DFT results

compound & symmetry & system & functional & N(E) within ~0.2 eV of E$_{F}$ [states/eV per atom] \\
\hline
Ti$_{2}$PdNi$_{2}$ & P4/mbm & (100) slab, film thickness 10.1 Å & DFT (PBEsol) & 0.821 \\